HSE run on Y2OSe2 (space group Pnma) finished: calculated band gap = 2.66 eV